First-principles data

At the r²SCAN+rVV10 level, one He atom in sp²-hybridized amorphous BN (at the transition state in the bottleneck of one simulation cell, within a ring of 9 B and 9 N, centered 2.19 Å from the nearest atom of the unperturbed glass, shortest contact He···N 2.30 Å) (remark: the glass is a bond-switching model) shows a highest harmonic frequency of the guest (host atoms fixed) of 510 1/cm and a 2nd highest harmonic normal-mode frequency of the gas species with the glass network fixed of 190 1/cm.

According to r²SCAN+rVV10, one Xe atom in SiO2 glass with six Si atoms per OH group (represented by Si36O75H6) (at rest in the deepest energy well of a single cell, centered 3.43 Å from the closest atom of the undisturbed matrix, with a closest contact of 3.50 Å between Xe and O) (remark: the glass is a bond-switching model) has a highest harmonic frequency of the guest (host atoms fixed) of 50 1/cm, a 2nd highest harmonic normal-mode frequency of the gas species with the glass network fixed of 40 1/cm and a harmonic vibrational frequency of the guest's 3rd highest mode with the glass atoms frozen of 30 1/cm.

At the r²SCAN+rVV10 level, one CH4 molecule in low-density SiO2 glass (at rest in the deepest energy well of a single cell, centered 3.5 Å from the closest atom of the undisturbed matrix, with a closest contact of 2.76 Å between H and O) (remark: the glass is a bond-switching model) shows a 7th highest harmonic frequency of the guest (host atoms fixed) of 1310 1/cm, a 8th highest harmonic frequency of the guest (host atoms fixed) of 1310 1/cm, a 9th highest harmonic frequency of the guest (host atoms fixed) of 1310 1/cm, a 10th highest harmonic frequency of the guest (host atoms fixed) of 150 1/cm and a 11th highest harmonic frequency of the guest (host atoms fixed) of 130 1/cm.

At the r²SCAN+rVV10 level, one Ne atom in amorphous Si40O40N18C10H14 cell representing SiOCN with 11 at.% H (at rest in the deepest energy well of a single cell, centered 2.68 Å from the closest atom of the undisturbed matrix, with a closest contact of 2.70 Å between Ne and H) (remark: the glass is a bond-switching model) shows a highest harmonic frequency of the guest (host atoms fixed) of 60 1/cm, a 2nd highest harmonic normal-mode frequency of the gas species with the glass network fixed of 40 1/cm and a harmonic vibrational frequency of the guest's 3rd highest mode with the glass atoms frozen of 30 1/cm.

At the r²SCAN+rVV10 level, one He atom in Si3N4 in non-crystalline form (at rest in the deepest energy well of a single cell, centered 2.45 Å from the closest atom of the undisturbed matrix, with a closest contact of 2.49 Å between He and N) (remark: a learned potential made the glass) shows a highest harmonic frequency of the guest (host atoms fixed) of 380 1/cm, a 2nd highest harmonic normal-mode frequency of the gas species with the glass network fixed of 290 1/cm and a harmonic vibrational frequency of the guest's 3rd highest mode with the glass atoms frozen of 140 1/cm.

At the r²SCAN+rVV10 level, one Kr atom in hydrogenated amorphous silicon nitride (SiN:H) with 20% H (modelled as Si44N62H26) (at one cell's lowest site, centred 2.15 Å from the nearest atom of the undisturbed glass, closest contact Kr to H 2.34 Å, at rest) (remark: the glass is a bond-switching model) shows a highest harmonic frequency of the guest (host atoms fixed) of 130 1/cm, a 2nd highest harmonic normal-mode frequency of the gas species with the glass network fixed of 120 1/cm and a harmonic vibrational frequency of the guest's 3rd highest mode with the glass atoms frozen of 60 1/cm.

At the r²SCAN+rVV10 level, one Ne atom in hydrogenated amorphous silicon carbide (SiC:H) with 42% H (modelled as Si40C44H60) (at one cell's bottleneck, in a ring of 11 Si and 11 C atoms, centred 1.62 Å from the nearest atom of the undisturbed glass, closest contact Ne to H 2.01 Å, at the transition state) (remark: the glass is a bond-switching model) shows a highest harmonic frequency of the guest (host atoms fixed) of 320 1/cm and a 2nd highest harmonic normal-mode frequency of the gas species with the glass network fixed of 160 1/cm.

At the r²SCAN+rVV10 level, one N2 molecule in amorphous Al2O3 (at one cell's bottleneck, in a ring of 5 Al and 5 O atoms, centred 0.79 Å from the nearest atom of the undisturbed glass, closest contact N to Al 2.18 Å, at the transition state) (remark: a learned potential made the glass; bonds of the glass change; for the intact gas, which may also react with the glass; a lower path may be missing) shows a highest harmonic frequency of the guest (host atoms fixed) of 2280 1/cm, a 2nd highest harmonic normal-mode frequency of the gas species with the glass network fixed of 420 1/cm, a harmonic vibrational frequency of the guest's 3rd highest mode with the glass atoms frozen of 380 1/cm, a 4th highest harmonic frequency of the guest (host atoms fixed) of 300 1/cm and a 5th highest harmonic frequency of the guest (host atoms fixed) of 260 1/cm.

According to r²SCAN+rVV10, one Ne atom in hydrogenated amorphous carbon (a-C:H, 36 at.% H, C96H54 cell) (at rest in the deepest energy well of a single cell, centered 2.42 Å from the closest atom of the undisturbed matrix, with a closest contact of 2.48 Å between Ne and H) (remark: the glass is a bond-switching model) has a highest harmonic frequency of the guest (host atoms fixed) of 110 1/cm, a 2nd highest harmonic normal-mode frequency of the gas species with the glass network fixed of 80 1/cm and a harmonic vibrational frequency of the guest's 3rd highest mode with the glass atoms frozen of 30 1/cm.

At the r²SCAN+rVV10 level, one H2O molecule in HfSiO4 in non-crystalline form (transition state, bottleneck of one cell, ring atoms: 2 Hf, 5 Si and 7 O, center to nearest atom of unperturbed glass: 1.82 Å, shortest contact: 1.77 Å for H–O) (remark: a learned potential made the glass; for the intact gas, which may also react with the glass) shows a 7th highest harmonic frequency of the guest (host atoms fixed) of 300 1/cm and a 8th highest harmonic frequency of the guest (host atoms fixed) of 230 1/cm.

According to r²SCAN+rVV10, one Ar atom in Si2N2O in non-crystalline form (at one cell's bottleneck, in a ring of 6 Si, 5 N and 1 O atoms, centred 1.82 Å from the nearest atom of the undisturbed glass, closest contact Ar to N 2.39 Å, at the transition state) (remark: a learned potential made the glass) has a highest harmonic frequency of the guest (host atoms fixed) of 390 1/cm and a 2nd highest harmonic normal-mode frequency of the gas species with the glass network fixed of 240 1/cm.

At the r²SCAN+rVV10 level, one Cl2 molecule in amorphous porous organosilicate (SiCOH) with a 2:3 molar ratio of methyl groups to silicon (Si27C18O45H54 structural model) (at rest in the deepest energy well of a single cell, centered 2.94 Å from the closest atom of the undisturbed matrix, with a closest contact of 2.80 Å between Cl and O) (remark: the glass is a bond-switching model; for the intact gas, which may also react with the glass) shows a highest harmonic frequency of the guest (host atoms fixed) of 530 1/cm, a 2nd highest harmonic normal-mode frequency of the gas species with the glass network fixed of 100 1/cm, a harmonic vibrational frequency of the guest's 3rd highest mode with the glass atoms frozen of 80 1/cm, a 4th highest harmonic frequency of the guest (host atoms fixed) of 40 1/cm, a 5th highest harmonic frequency of the guest (host atoms fixed) of 40 1/cm and a 6th highest harmonic frequency of the guest (host atoms fixed) of 30 1/cm.